Computed values

thermal ALD of Mo on Mo(321) from MoCp(CO)2(NO), then O2 (doses: 10 Pa for 2 s then 100 Pa for 10 s, with 5 s purges) was studied in a mean-field microkinetic model on rev-vdW-DF2 (worse than guessing on published processes) (remark: this model missed its lab check; every site acts as a step edge in the model; the model has no sink for the precursor's carbon, so any that stays limits growth; saturation is unsure, as dense layers rebuild the surface; self-limited growth, with solid MoO2 favoured; the cycles swing, perhaps falsely, and their mean is taken), where its net Mo GPC at 200 °C equals 0.21 atoms/nm². Within HISS, the H_i–Vac_Ga center in IGZO (P2/m) (ordered cation arrangement, net magnetization 1 μB (q = -1), 0 μB (q = -2)) (remark: one charge is never the lowest (negative U)) is found to have an offset ΔQ of the potential energy curve minima for charge states -1 and -2 of 3.95 amu^½ Å and a largest atomic displacement between the -1 and -2 charge states of 0.23 Å. Within r2SCAN ΔSCF on r2SCAN+rVV10 geometries, a C atom (bonded to 3 H and C) of intact adsorbed BuOH on clean TiN(100) (0.86 nm⁻² coverage) (remark: not checked against measurements; the hole is probably overscreened in this small cell) is found to have a core-level C 1s binding-energy shift (relative to C bonded to 3 H and C in gaseous BuOH, after adding the adsorbate-free surface's work function) of -1.44 eV and a final-state (screening) part of the C 1s shift (relative to C bonded to 3 H and C in gaseous BuOH, after adding the adsorbate-free surface's work function) of -2.08 eV. Within binary-encounter-Bethe (BEB) theory on Hartree-Fock orbitals with an ωB97M-V threshold, gaseous N2 (name: nitrogen) (remark: not checked against measurements; its ionization threshold is unsure) is found to have an electron energy at the peak of the ionisation cross section of 97 eV. Within LAK on r2SCAN+rVV10 geometries, Se-site-doped 2H-MoSe2 (P63/mmc) with an atomic ratio Br/(Se + Br) of 1.56% (5.0×10²⁰ cm⁻³) (layered bulk crystal, periodic neutral dopants, pristine r2SCAN+rVV10 cell, no SOC) (remark: the same calculation in HSE06 missed its lab check) is found to have a rigid-band electron optical effective mass of the undoped host at equal carrier density of 0.668 m0 and an unscreened plasma energy of the undoped host in the rigid-band approximation at the same electron concentration of 1.02 eV. A Sn_Zn center in sphalerite (zinc sulfide) (spin-polarized, total moment 1 μB at charge state +1 and 0 μB at charge state 0) was studied in DD-r2SCAN (remark: such values missed their lab check), where its vertical PL energy, conduction band electron captured by the defect at q = +1 equals 1.21 eV, its vertical defect-to-conduction-band transition energy, initial charge 0 equals 2.48 eV, its vertical luminescence energy for valence-band hole capture, initial defect charge 0 equals 1.46 eV and its vertical hole photoionization energy of the defect in charge state +1 equals 2.73 eV. Bis(cyclopentadienyl)cobalt adsorbed on bare (0001) face of ruthenium (supercell area of 1.01 nm²) was studied in r2SCAN+rVV10, where its shortest adsorbate–surface C–Ru distance (C of the adsorbate, Ru of the surface) equals 2.24 Å, its increase in d(C-C) over its gas-phase value for the adsorbed molecule's most stretched C-C bond equals 4 % and its net Bader charge on the adsorbed molecule equals -0.07 e. Within r2SCAN molecular dynamics, one impact of a neutral 4 eV Xe atom on bare Pt(111) (incident at 45° from the normal, on a line that passes 0.94 Å from Pt at the top and 1.90 Å from Pt at the top, slab at 0 K, at the moment of the greatest force on the projectile) (remark: the total energy wasn't well conserved; one trajectory, not a mean) is found to have a projectile kinetic energy E_k of 2.71 eV. Within rev-vdW-DF2, surface decomposition of SiCl2I2* to SiCl2I* + I* on the Si termination of CoSi2(111) (remark: this method missed its lab check) is found to have an E_a from the adsorbed reactant of 0.35 eV and a transition-state energy relative to the gas-phase reactant of -0.23 eV. Within LC-ωPBE-D3(BJ)/SMD//B3LYP-D4, the aqueous cleavage of the Si-O bond of Si(OSiH3)2F-OSiH3 (a cluster model of SiO2) by F⁻ with NH4⁺ (3 further explicit waters, etchant at 1 mol/L, its parts already together, an alternative to the lowest path found, associative path) (remark: this method missed its lab check) is found to have a largest free energy barrier at 25 °C measured from the reactants or any preceding minimum of 78.9 kJ mol⁻¹. O vacancy with added N near the amorphous SiO2/amorphous InGaZnO4 interface (a-SiO2 side of interface 1, d = 1.6 Å) was studied in r²SCAN (remark: one site in one model; the same calculation in HSE06 missed its lab check), where its ε(0/-1) − E_VBM, a-InGaZnO4 equals 1.09 eV. The removal of one surface atom as SiH(g) on initially clean Si(111)-(2×2) adatom–rest-atom surface after adsorption of 2.6 H atoms per nm² (cell area 1.53 nm²) was studied in r2SCAN+rVV10 (remark: not checked against measurements; a rebuilt layer, which a real surface needn't reach; an upper bound), where its ΔE_removal at the most favorable site found, with any ligands drawn from the surface equals 5.12 eV. Within r2SCAN with a full core hole, an O atom (neighbours Ga at 1.85 Å (which has 4 O), In at 2.14 Å (4 O), Zn at 2.14 Å (4 O), Zn at 2.16 Å (5 O); 2.4 Å from the defect) at an O vacancy (charge +2; the missing O was bonded to 1 In, 1 Ga and 2 Zn; nearest metals In at 2.4 Å, Zn at 2.5 Å, Zn at 2.8 Å, Ga at 3.0 Å and Ga at 3.3 Å) in amorphous indium gallium zinc oxide with an atomic ratio of In:Ga:Zn = 1:3:2 (smeared by 1 eV, energy axis anchored to the peak position measured for ZnO) (remark: such values missed their lab check; a learned potential made the glass) is found to have an oxygen K-edge XAS onset (0.25 Mb cross-section threshold) of 532.29 eV, a normalized first moment of the O K-edge XAS spectrum over 528–548 eV of 538.34 eV, an E_peak (O K-edge XAS, peak 1 of 4) of 534.1 eV, an O K-edge absorption peak energy (2nd of 4 peaks) of 536.3 eV, a photon energy at the 3rd of 4 O K-edge absorption maxima of 543.4 eV and an O K-edge NEXAFS peak position (4th of 4) of 546.8 eV. Within PBE0-D3(BJ)//ωB97X-D3(BJ), the gas-phase silylation reaction TaF5 + SiHCl3 → Ta(SiCl3)F4 + HF (remark: not checked against measurements; the saddle lies below the separated products) is found to have a H(TS) − H(separated reactants) at 298 K on the singlet (S = 0) surface of 159.3 kJ mol⁻¹. Within r2SCAN-D4//ωB97X-D3(BJ), gaseous BF (name: boron monofluoride) is found to have an adiabatic ionisation energy of 10.69 eV. The reaction Hf(OCH3)* + 3 F* → Hf vacancy + HfF3(OCH3)(g) at a top Hf atom (originally bonded to already come out onto the surface, 6.3 Å from its site, and has 6 F) on fluorinated (-111) surface of monoclinic HfO2 with 18.3 F atoms per nm² (reconstructed surface, 1.31 nm² cell) was studied in r2SCAN+rVV10 (remark: not checked against measurements; includes a rearrangement of the surface; the surface has many rebuilt forms, and lower ones may exist; the surface is metastable, as it has a lower form), where its energy change on desorption of the etch product equals 3.21 eV. Within LAK on r2SCAN geometries, an O atom (bonded to 3 Zn; 3.35 Å from the defect) at an O vacancy (charge +2; the missing O was bonded to 2 Ga and 2 Zn; nearest metals Ga at 1.8 Å, Ga at 2.4 Å, Zn at 2.5 Å, Zn at 2.8 Å and Zn at 2.8 Å) in amorphous Ga-Zn oxide (Ga:Zn = 1:1) (remark: such values missed their lab check; a learned potential made the glass; includes a lasting rearrangement of the glass) is found to have a ¹⁷O quadrupolar coupling constant C_Q of 3.29 MHz. Within PBE0-D3(BJ), the gas-phase reaction Cu(iPr-amd) → Cu(CH3) + CH3CH(CH3)NC(CH3)NCHCH3 (iPr-amd: N,N'-diisopropylacetamidinate) is found to have a ν_imag of the transition state (magnitude) of 411 cm^-1, a length of the breaking C-C bond at the TS of 2.068 Å, a d_TS(Cu-N), breaking bond of 2.649 Å and a Cu–C distance in the transition state, forming bond of 1.94 Å. An In atom (neighbours O at 2.07, 2.14, 2.18 and 2.25 Å; H at 1.83 Å; nearest metal Zn at 2.98 Å; 1.83 Å from the defect) at an O vacancy holding two H (charge +1; as two H on metals; the missing O was bonded to 2 In and 1 Zn; nearest metals Zn at 1.8 Å, In at 2.1 Å, In at 2.2 Å, In at 3.2 Å and In at 3.4 Å) in amorphous ternary oxide containing indium and zinc in a mole ratio of 1 to 1 was studied in HSE06 on r2SCAN geometries (remark: a learned potential made the glass; the structure isn't a minimum in HSE06; this form is never the stable one in HSE06), where its s-orbital spin population in the atom's PAW sphere equals 0.002 electrons, its p-orbital spin population in the atom's PAW sphere equals 0.004 electrons and its d component of the site-projected spin magnetisation (PAW sphere) equals 0.003 electrons. Within rev-vdW-DF2, gaseous Sn2(NEt2)2(Me)4Cl2 (from the crystal with space group C2/c, 4 formula units per primitive cell) is found to have a net dipole moment of 2.30 D, an average Sn-Cl bond distance of 2.505 Å, an average Sn-C bond distance of 2.159 Å and an average Sn-N bond distance of 2.331 Å. Within r²SCAN, the (111) CTB centred on a cation layer in lead sulfide (Fm-3m) (remark: not checked against measurements) is found to have a fault energy per unit area of 205 mJ/m². Within r2SCAN+rVV10, polar orthorhombic (Pca21) HfO2 with Al on 6.25% of the cation sites and compensating vacancies on 1.56% of the O sites ((001) film at -2% biaxial strain, one quasi-random Hf30Al2O63 cell, single domain, axis 1 the long one and 3 along the polarization as counted from fluorite) (remark: not checked against measurements) is found to have an elastic stiffness constant C44 of 79 GPa, an elastic stiffness constant C55 of 83 GPa and an elastic stiffness constant C66 of 129 GPa. A B_Al center in wurtzite aluminum nitride (P63mc) (charge +1, spin 1/2, about Cs symmetry, nucleus: N with 4 Al at 1.88 to 1.91 Å, 2.91 Å from the atom with the most spin, mean of 2 alike) was studied in r2SCAN on HSE06 geometries, where its ¹⁴N nuclear quadrupole coupling constant equals 0.13 MHz and its Voronoi spin population of the atom equals 0.044 electrons. Within RPBE//rev-vdW-DF2, the dissociation of SiH3OCH(CH2N(CH3)2)(CH3)* into dmap* and SiH3* on the Si-terminated NiSi2(111) surface (dmap: 1-dimethylamino-2-propoxide) (remark: it probably has a faster way to split; the reactant is unbound in this method, so this means little) is found to have an E_a from the adsorbed reactant of 0.75 eV. H at the Σ5 symmetric tilt grain boundary on the (310) plane with [001] tilt axis in fcc Rh (1 solute atom per 0.91 nm²) was studied in r²SCAN (remark: not checked against measurements), where its surface binding energy of the solute relative to an interstitial site in bulk Rh, negative for binding, at the most stable site on either fracture surface equals -0.91 eV. surface decomposition of CH3Br* to CH3* + Br* on the Al termination of Al3Ti(110) was studied in rev-vdW-DF2, where its d_TS(C-Br), breaking bond equals 2.44 Å, its modulus of the imaginary harmonic frequency of the transition structure on a rigid slab equals 337 cm^-1, its net atomic Bader charges summed over the adsorbate in the transition state equals -0.47 e and its change in forward activation energy on including zero-point energy equals -0.07 eV. Within r2SCAN+rVV10, the band of the antisymmetric deformation of CH3 bonded to N (4 modes per cell) at the reacting site after the step Ge-H* + SiMe3(NMe2) → Ge-NMe2* + SiHMe3 on H-terminated Ge(100)-(2×1) (one H per dimer atom) (simulation cell of 1.3 nm²) (remark: the product may have lower forms) is found to have a lowest harmonic normal-mode frequency within the band of 1456 cm^-1 and a harmonic wavenumber of the highest mode in the band of 1496 cm^-1. Within optB88-vdW//rev-vdW-DF2, Mo(NH2)Cl* dissociation to MoCl* + NH2* on β-Mo2N(001) (Mo/N termination) (remark: this method puts whole depositions too far uphill; the program warned about an electronic state) is found to have a reaction energy with each species adsorbed separately of 0.73 eV. Within rev-vdW-DF2, tin substituting for sulfur in a free-standing black-phosphorus-like puckered SnS monolayer (remark: an unsure charge correction; such values missed their lab check) is found to have a transition level ε(-2/-1) measured from the VBM of 1.49 eV, a transition level ε(-2/-1) measured down from the CBM of 0.01 eV and an ε(-1/-2) vs. vacuum of -3.30 eV. the polar Pca2₁ phase of ZrO2 with 12.5 cat.% Er and compensating vacancies on 3.12% of O sites (0 GPa, Zr28Er4O62 quasirandom supercell, single configuration) was studied in GGA-PBEsol (remark: a more distorted form of the stress-free polar phase is lower), where its mean static dielectric constant at fixed strain equals 26.3, its ε_11^S (static, a = long axis) equals 21.7, its ε_22^S (static) equals 26.7 and its static relative permittivity ε_r along the polar c-axis at constant strain equals 30.4. Within r²SCAN, an O atom (bonded to 1 In and 2 Ga; 3.39 Å from the defect) at an O vacancy holding one H (charge +1; as H on metal; the missing O was bonded to 2 In and 2 Ga; nearest metals Ga at 1.8 Å, Ga at 2.1 Å, In at 2.5 Å, In at 2.5 Å and Zn at 3.2 Å) in amorphous indium gallium zinc oxide with an atomic ratio of In:Ga:Zn = 4:2:3 (remark: such values missed their lab check; a learned potential made the glass) is found to have a ¹⁷O quadrupolar coupling constant C_Q of 5.55 MHz and a quadrupolar asymmetry of 0.20. the reactant complex of the gas-phase protolysis TiCpCl3 + HCOOH → Ti(HCOO)CpCl2 + HCl (calculated as a singlet) was studied in ωB97M-V//ωB97X-D3(BJ) (remark: not checked against measurements), where its H − H(separated reactants) at 298 K equals -30.4 kJ mol⁻¹.